DFT results

Q: What does r2SCAN give for polar orthorhombic (Pca21) ZrO2 with N on 3.12% of the anion sites and H on 3.12% of the anion sites (stress-free, Zr32O60N2H2 cell)?
A: The mean static permittivity (at fixed strain) is 25.7, the static permittivity along the long axis a (at fixed strain) is 22.0, the static permittivity along b (at fixed strain) is 26.6 and the static permittivity along the polar axis c (at fixed strain) is 28.5.

Q: What does r²SCAN+rVV10 with HSE06 band edges give for a C_Se center in monoclinic arsenic triselenide (P21/c, #14) (on the 4e site with 2 As neighbours at a mean 2.41 Å, in the growth that favours it most, with chemical potentials relative to the elements of 0 eV for C and -0.23 eV for Se) (remark: a lower state may be missing; not checked against measurements)?
A: The formation energy with Fermi level at valence band top (charge 0) is 2.86 eV, the formation energy with Fermi level at valence band top (charge -1) is 4.65 eV, the formation energy with Fermi level at valence band top (charge -2) is 5.99 eV and the formation energy with Fermi level in mid gap is 2.86 eV.

Q: What does r2SCAN give for an O atom (bonded to 3 Ga; 3.82 Å from the defect) at an O vacancy holding two H (charge +2; as one H on metal and a hydroxyl; the missing O was bonded to 2 In and 1 Zn; nearest metals In at 2.0 Å, In at 2.3 Å, Zn at 2.7 Å, Ga at 3.4 Å and Ga at 3.6 Å) in InGaZnO4 in the amorphous state (remark: such values missed their lab check; a learned potential made the glass; the structure isn't a minimum in HSE06)?
A: The quadrupole coupling C_Q of ¹⁷O is 4.98 MHz and the field-gradient asymmetry η is 0.28.

Task: estimate the r²SCAN+rVV10//rev-vdW-DF2 result for an adlayer of SiCl on Si-terminated HfSi(210) (axes b < c < a) (1.07 nm² cell) (remark: not checked against measurements; lies above a mixture of thinner and denser layers in rev-vdW-DF2).
Answer: mean formation energy per adsorbate (5.6 per nm², against SiH4(g), HCl(g) and H2(g)) -1.27 eV

Q: What does B2GP-PLYP-D3(BJ)//ωB97X-D3(BJ) give for the gas-phase dissociation WO2(OH)(OtBu) → WO2(OH) + OtBu (remark: not checked against measurements)?
A: The bond dissociation energy at 0 K is 5.05 eV.

Q: What does PBE0-D3(BJ)//ωB97X-D3(BJ) give for the gas-phase dissociation CuF(dmap) → Cu(dmap) + F (dmap: 1-dimethylamino-2-propoxo) (remark: not checked against measurements)?
A: The bond dissociation energy at 0 K is 4.56 eV.

Task: estimate the optB88-vdW//rev-vdW-DF2 result for *CH3 → *CH2 + *H over Ir(211) (remark: the same calculation in rev-vdW-DF2 missed its lab check).
Answer: activation barrier from the adsorbed reactant 0.18 eV

Task: estimate the PBEsol on rescaled r²SCAN geometries result for a free-standing 0.42 nm diameter [110] nanowire of cobalt monosilicide (P213, #198) (8 atoms per repeat, as Co4Si4, 300 K, current along the wire) (remark: not checked against measurements; partly reconstructed from the ideal cut).
Answer: ballistic conductance (Fermi level shifted by -0.2 eV) 0.581 G₀, ballistic conductance (Fermi level shifted by -0.1 eV) 0.472 G₀, ballistic conductance (Fermi level shifted by +0.1 eV) 0.646 G₀ and ballistic conductance (Fermi level shifted by +0.2 eV) 0.972 G₀

Q: What does r²SCAN+rVV10 give for acetic acid adsorbed on Si(100)-(2×1), with one OH and one H on each dimer, and every OH on the same side of the row (coverage 0.85 per nm², intact) (remark: at best metastable, as a reacted form is lower in r2SCAN+rVV10)?
A: The deformation energy of the surface is 0.15 eV, the deformation energy of the adsorbate is 0.07 eV, the interaction energy of the deformed adsorbate and surface is -1.00 eV and the nonlocal dispersion term of the adsorption energy is -0.21 eV.

Q: What does r2SCAN give for Ti at the Σ3 (111)[1-10] symmetric tilt grain boundary (coherent twin) in fcc Rh (1.33 solute atoms per nm²) (remark: this method missed its lab check)?
A: The segregation energy from its most stable site in bulk Rh (negative if bound) (most stable site) is -0.10 eV.

Q: What does r2SCAN give for a Zn atom (with a share of the trapped electrons; neighbours O at 1.99, 2.08 and 2.16 Å; nearest metal Ga at 2.52 Å; 1.64 Å from the defect) at an O vacancy (charge 0; the missing O was bonded to 1 In, 1 Ga and 1 Zn; nearest metals Ga at 1.4 Å, Zn at 1.6 Å, In at 2.4 Å, Ga at 3.1 Å and In at 3.4 Å) in amorphous InGaZnO_x (In/Ga/Zn molar ratio 1/3/2) (remark: not checked against measurements; a learned potential made the glass; with the core hole its sign may differ)?
A: The initial-state Zn 1s binding-energy shift (relative to its element's mean in the defect-free film) is 0.60 eV and the initial-state Zn 1s binding-energy shift (relative to the same atom without the defect) is 0.98 eV.

Q: What does HSE06 + transition-state theory with r²SCAN prefactors give for hydrogen interstitial (H_i) in amorphous Ga-Zn oxide with Ga:Zn = 1:2 (156-atom sample no. 1) (remark: a learned potential made the glass; the activation energy is too high, to judge by measurements)?
A: The log10 of the defect's diffusivity in cm²/s (at 100 °C, Fermi level at the conduction band minimum, with trapping at charge -1) is -18.0, the log10 of the defect's diffusivity in cm²/s (at 200 °C, Fermi level at the conduction band minimum, with trapping at charge -1) is -14.6, the log10 of the defect's diffusivity in cm²/s (at 300 °C, Fermi level at the conduction band minimum, with trapping at charge -1) is -12.4 and the log10 of the defect's diffusivity in cm²/s (at 400 °C, Fermi level at the conduction band minimum, with trapping at charge -1) is -10.9.

Q: What does LAK on r²SCAN geometries give for an In atom (bonded to 5 O; to 6 O without the defect; 2.53 Å from the defect) at an O vacancy (charge 0; the missing O was bonded to 2 In, 1 Ga and 1 Zn; nearest metals Ga at 1.6 Å, In at 1.7 Å, Zn at 2.1 Å, In at 2.5 Å and In at 3.5 Å) in amorphous InGaZnO_x (In/Ga/Zn molar ratio 2/3/1) (remark: such values missed their lab check, which had only other elements; a learned potential made the glass)?
A: The quadrupole coupling C_Q of ¹¹⁵In is -319 MHz.

Q: What does HSE06 on r²SCAN+rVV10 geometries give for polar orthorhombic (Pca21) ZrO2 with Gd on 6.25% of the cation sites and compensating vacancies on 1.56% of the O sites (stress-free, one quasi-random Zr30Gd2O63 cell, uniform polarization reversal through the tetragonal structure) (remark: 4f levels left out)?
A: The calculated band gap (at the transition state) is 5.3 eV.

Q: What does rev-vdW-DF2 give for the reaction CH2* + O* → CH* + OH* on the Ru(0001) surface (remark: not checked against measurements)?
A: The reaction energy (each species adsorbed separately) is 0.14 eV.

Q: What does optB88-vdW//r²SCAN+rVV10 give for the reaction O-H* + Ru(tmm)(CO)3 → O-Ru(CO)3(tmm·H)* (Ru(tmm)(CO)3 = tricarbonyl(trimethylenemethane)ruthenium) at a full inhibitor layer of butanoic acid (bound by nPrCOOH + OH* → C4H7O2* + H2O; 3.4 per nm²), less one molecule per cell, on amorphous SiO2 surface with an OH density of 4.1 nm⁻² (1.45 nm² cell) (remark: not checked against measurements; one patch of a glass that a learned potential made; the slab has a lower form)?
A: The reaction energy (from the separated reactants to the adsorbed products) is -1.00 eV.

Q: What does DD-r²SCAN give for a S_O center in magnesium oxide (net spin 0 μB at charge +4 and 1 μB at charge +3) (remark: a lower electronic state was found; one charge is never the lowest (negative U); an unsure charge correction; such values missed their lab check)?
A: The relaxation energy (charge +4, from the geometry of charge +3) is 3.79 eV and the relaxation energy (charge +3, from the geometry of charge +4) is 3.24 eV.

Q: What does HSE06 give for Cu on Zr's site in monoclinic ZrO2 (P21/c) (charge +2, spin 3/2, about C1 symmetry, nucleus: O with 2 Zr at 2.08 to 2.11 Å and 1 O at 2.28 Å, 2.73 Å from the atom with the most spin) (remark: a lower, rearranged state exists; the ground state is unsure)?
A: The isotropic ¹⁷O hyperfine coupling a is -15.8 MHz, the axial ¹⁷O hyperfine coupling b (A∥ = a + 2b) is -37.6 MHz, the quadrupole coupling eQVzz/h of ¹⁷O is -12.0 MHz, the field-gradient asymmetry η is 0.27, the net spin on the atom (in its Voronoi cell) is 0.733 electrons and the net s spin on the atom (in its PAW sphere) is 0.011 electrons.

Q: What does LDA give for Y-substituted wurtzite AlN (33.3% cation-site substitution) ((0001) film at -1% biaxial strain, one quasi-random Al32Y16N48 cell, single domain) (remark: the same calculation in r2SCAN+rVV10 missed its lab check)?
A: The piezoelectric constant d33,f of a clamped film (along its normal) is 9.06 pm/V.

Task: estimate the r²SCAN-D4//ωB97X-D3(BJ) result for the pre-reactive complex for gas-phase ligand exchange between Zn(C2H5)2 and AlI3 to form Zn(C2H5)I and Al(C2H5)I2 (singlet) (remark: not checked against measurements).
Answer: enthalpy at 298 K relative to the separated reactants -32.8 kJ/mol

Q: What does B3LYP-D4/C-PCM give for the fourth intermediate in the aqueous cleavage of the Si-N bond of Si(NH2)2F-NHSiH3 (a cluster model of silicon nitride) by H3PO4 with H3O⁺ (3 further explicit waters, etchant at 1 mol/L, its parts already together, associative path; at this point: adduct)?
A: The Si-N distance (bond to the leaving group) is 1.933 Å.

Q: What does PW6B95-D3(BJ)//ωB97X-D3(BJ) give for the bimolecular gas-phase abstraction step H + MoO2Cl2 → MoO2Cl + HCl (remark: the same calculation in ωB97M-V missed its lab check on activation energies; a lower saddle may exist)?
A: The activation enthalpy at 298 K (from separated reactants, doublet path) is 4.5 kJ/mol.

Task: estimate the binary-encounter-Bethe (BEB) theory on Hartree-Fock orbitals with an ωB97M-V threshold result for gaseous Cu(hfac) (name: (hexafluoroacetylacetonato)copper) (remark: not checked against measurements; its ionization threshold is unsure; Hartree-Fock's electronic state may differ from DFT's).
Answer: total electron-impact ionization cross section at 10 eV 0.0874 Å², total electron-impact ionization cross section at 12 eV 0.369 Å², total electron-impact ionization cross section at 15 eV 0.929 Å², total electron-impact ionization cross section at 20 eV 2.62 Å², total electron-impact ionization cross section at 30 eV 7.56 Å² and total electron-impact ionization cross section at 50 eV 13.6 Å²

Q: What does r²SCAN with half a core hole give for an O atom (neighbours In at 2.08 Å (which has 6 O), In at 2.12 Å (5 O), In at 2.17 Å (5 O)) in amorphous InGaZnO_x (In/Ga/Zn molar ratio 10/1/1) (defect-free, quenched sample 4, 1 eV broadening, energy scale calibrated to ZnO's measured peak) (remark: not checked against measurements; a learned potential made the glass)?
A: The peak cross-section of the O K-edge absorption (1st of 4 peaks) is 1.30 Mb, the peak cross-section of the O K-edge absorption (2nd of 4 peaks) is 0.74 Mb, the peak cross-section of the O K-edge absorption (3rd of 4 peaks) is 0.71 Mb and the peak cross-section of the O K-edge absorption (4th of 4 peaks) is 0.67 Mb.

Q: What does transition-state theory on optB88-vdW//r²SCAN+rVV10 give for the reaction OH* + EtOH → OEt* + H2O (EtOH = ethanol) on amorphous Ta2O5 surface with an OH density of 4.7 nm⁻² (1.27 nm² cell, gas at 10 Pa) (remark: not checked against measurements; one patch of a glass that a learned potential made; the slab has a lower form)?
A: The Arrhenius activation energy of desorption of the gaseous product (250 °C) is 0.49 eV and the log10 of the rate constant of desorption of the gaseous product in s⁻¹ (250 °C) is 11.0.

Q: What does ωB97M-V//ωB97X-D3(BJ) give for formation of the Cl⁺ fragment ion from gaseous ReO2Cl2⁺ by neutral loss of ReO2Cl (remark: not checked against measurements)?
A: The dissociation energy at 0 K is 7.10 eV.

Task: estimate the r²SCAN+rVV10//rev-vdW-DF2 result for the (103) surface of ZrAl3 (I4/mmm) (outer planes as cut: Al/Al/Al/Al at depths of 0.0/0.4/0.8/1.2 Å, number 1 by rising energy of 2 such terminations, which differ deeper down, axes: 4.0 × 4.0 × 17.3 Å) (remark: not checked against measurements).
Answer: work function 4.4 eV
Experiment gives ZrAl3 (phase not stated) a work function of 3.31 eV (1400 K, approximate).

Task: estimate the r²SCAN with semicore states result for a Zn atom (bonded to 4 O at 1.88 to 2.01 Å) in amorphous In-Ga-Zn oxide (In:Ga:Zn = 5:1:6) (defect-free, quenched sample 4) (remark: such values missed their lab check; a learned potential made the glass).
Answer: quadrupole coupling C_Q of ⁶⁷Zn 17.2 MHz

Q: What does RPBE + defect scattering theory give for off-center F on V's site in vanadium disilicide (P6222, #180) (remark: not checked against measurements; only the initial slope, as a whole at.% may add far less; another form has nearly the same energy)?
A: The residual resistivity in the dilute limit (averaged over directions) is 75.1 μΩ cm per at.%.

Task: estimate the PBEsol result for ZrTiAs (I4/mmm, #139) (r2SCAN structure).
Answer: ballistic conductance per area (across the (001) plane) 0.196 ×10¹⁵ S/m², ballistic conductance per area (across the (100) plane) 0.545 ×10¹⁵ S/m², ballistic conductance per area (across the (110) plane) 0.487 ×10¹⁵ S/m², ballistic conductance per area (across the (101) plane) 0.532 ×10¹⁵ S/m² and ballistic conductance per area (across the (111) plane) 0.482 ×10¹⁵ S/m²

Q: What does ωB97M-V/C-PCM//B3LYP-D4 give for the aqueous cleavage of the Ga-O bond of [Ga(OH)3-OSi(OH)3]⁻ (a cluster model of a silicate of Ga) by F⁻ (3 further explicit waters, etchant at 1 mol/L, a path on which the metal first binds the new group) (remark: this method missed its lab check; continuum solvation is poor at so high a charge; includes the metal's uptake of water; the metal may hold too few waters; forms with a further bridge, which can be much lower, were left out)?
A: The Gibbs energy of the reactant complex relative to the separated reactants (25 °C) is 11.9 kJ/mol, the Gibbs energy of the first transition state relative to the separated reactants (Ga-F forms, 25 °C) is 29.5 kJ/mol, the Gibbs energy of the intermediate relative to the separated reactants (with the bond whole and a new group other than water on the metal, 25 °C) is 26.3 kJ/mol, the Gibbs energy of the second transition state relative to the separated reactants (Ga-O breaks, 25 °C) is 49.1 kJ/mol and the Gibbs energy of the product complex relative to the separated reactants (25 °C) is 40.4 kJ/mol.

Task: estimate the LAK with a full core hole on r²SCAN geometries result for an O atom (neighbours Ga at 1.88 Å (which has 4 O), Zn at 1.94 Å (4 O), Ga at 2.07 Å (5 O)) in amorphous InGaZnO_x (In/Ga/Zn molar ratio 3/1/2) (defect-free, quenched sample 4, 1 eV broadening, energy scale calibrated to ZnO's measured peak) (remark: such values missed their lab check; a learned potential made the glass).
Answer: onset of the O K-edge absorption (where the cross-section reaches 0.25 Mb) 532.06 eV, centroid of the O K-edge absorption (over 528 to 548 eV) 538.56 eV, peak energy of the O K-edge absorption (1st of 4 peaks) 534.7 eV, peak energy of the O K-edge absorption (2nd of 4 peaks) 538.5 eV, peak energy of the O K-edge absorption (3rd of 4 peaks) 542.9 eV and peak energy of the O K-edge absorption (4th of 4 peaks) 546.0 eV